Calculated properties

Crystal  Space group  System  Functional  Remark  Result
Pd5 V1  #65  (010) facet, 22.8 Å thin film  vdW-DF-cx  doubtful  workfunction 4.74 eV
Nb1 Ni2 Sn1  -  slab model of the (110) surface, ~11 Å thick, outermost Sn replaced by Pb  HSE06 hybrid DFT  -  workfunction 4.48 eV
Ga4 V2 Zr1  #139  (101) facet, 12.0 Å thin film  OFR2  -  workfunction 4.58 eV
A15 Cr3Ge  -  W_Cr, 1 out of 24  r2SCAN meta-GGA  -  electronic density of states near the Fermi level (within about 0.4 eV) 0.713 states/eV per atom